r2SCAN predicts that Zr₂As₃Se (space group P4mm) has a theoretical density of 6.90 g/cm^3, an energy above the lowest-energy combination of other phases of 37 meV per atom, an atomisation energy per atom of 4.83 eV per atom and a total DOS at the Fermi energy of 0.20 per eV per atom.
r2SCAN predicts that Pd4Ag3 (space group Immm) has a theoretical density of 11.23 g/cm^3, an energy above the lowest-energy combination of other phases of 13 meV per atom, an atomisation energy per atom of 3.63 eV per atom and a total DOS at the Fermi energy of 0.52 per eV per atom.
r2SCAN predicts that intermetallic Ca₄Pd₃ (space group I4̄3d) (spin polarization neglected) has a theoretical density of 4.62 g/cm^3, an atomisation energy per atom of 3.52 eV per atom and a total DOS at the Fermi energy of 0.312 per eV per atom.
r2SCAN gives KCu₄S₃ (potassium copper sulfide) (space group P4/mmm) a theoretical density of 4.68 g/cm^3, an energy above the lowest-energy combination of other phases of 3 meV per atom, an atomisation energy per atom of 3.68 eV per atom and a total DOS at the Fermi energy of 0.42 per eV per atom. As measured, it has a density of 4.565 g/cm³ (tetragonal, X-ray density).
r2SCAN predicts that intermetallic VFe₄Co (space group P3m1) has a theoretical density of 7.75 g/cm^3, an energy above the lowest-energy combination of other phases of 25 meV per atom, an atomisation energy per atom of 4.80 eV per atom and a total DOS at the Fermi energy of 0.42 per eV per atom.
r2SCAN gives TlY₅Te₅ (thallium yttrium telluride) (space group C2/m) a theoretical density of 6.02 g/cm^3, an energy above the lowest-energy combination of other phases of -3 meV per atom, an atomisation energy per atom of 4.56 eV per atom and a total DOS at the Fermi energy of 0.10 per eV per atom.
r2SCAN+rVV10 predicts that Ba₂GaGeN (space group P2₁/m) has a theoretical density of 5.39 g/cm^3, an energy above the lowest-energy combination of other phases of -38 meV per atom and an atomisation energy per atom of 4.06 eV per atom.
r2SCAN predicts that Ti3AlC (space group P4/mbm) (no spin) has a theoretical density of 4.19 g/cm^3, an atomisation energy per atom of 5.72 eV per atom and a total DOS at the Fermi energy of 0.538 per eV per atom.
r2SCAN gives PrGeO (space group R3̄m) a theoretical density of 6.42 g/cm^3 and an energy above the lowest-energy combination of other phases of -19 meV per atom.
r2SCAN gives LiCu₂O₂ (lithium copper oxide) (space group Pnma) a theoretical density of 5.51 g/cm^3, an energy above the lowest-energy combination of other phases of -15 meV per atom and an atomisation energy per atom of 4.11 eV per atom.
r2SCAN predicts that Lu₂AsTe (space group R3̄m) has a theoretical density of 9.09 g/cm^3, an energy above the lowest-energy combination of other phases of 26 meV per atom, an atomisation energy per atom of 5.00 eV per atom and a total DOS at the Fermi energy of 0.36 per eV per atom.
r2SCAN predicts that intermetallic Lu₄IrCd (space group F4̄3m) has a theoretical density of 11.43 g/cm^3, an energy above the lowest-energy combination of other phases of -5 meV per atom, an atomisation energy per atom of 4.81 eV per atom and a total DOS at the Fermi energy of 0.84 per eV per atom.
r2SCAN+U gives GaV₂O₄ (gallium vanadium oxide) (space group I4₁/amd) a theoretical density of 5.32 g/cm^3, an energy above the lowest-energy combination of other phases of -44 meV per atom and a total DOS at the Fermi energy of 0.13 per eV per atom.
r2SCAN gives IrZn (space group P-6m2) a theoretical density of 15.46 g/cm^3, an energy above the lowest-energy combination of other phases of 20 meV per atom, an atomisation energy per atom of 4.52 eV per atom and a total DOS at the Fermi energy of 0.37 per eV per atom.
r2SCAN predicts that AuScS₂ (gold scandium sulfide) (space group R3̄m) has a theoretical density of 5.59 g/cm^3, an energy above the lowest-energy combination of other phases of 24 meV per atom and an atomisation energy per atom of 4.73 eV per atom.
r2SCAN predicts that intermetallic Sr₂MgAg₂ (space group C2/c) has a theoretical density of 4.69 g/cm^3, an energy above the lowest-energy combination of other phases of 10 meV per atom, an atomisation energy per atom of 2.45 eV per atom and a total DOS at the Fermi energy of 0.54 per eV per atom.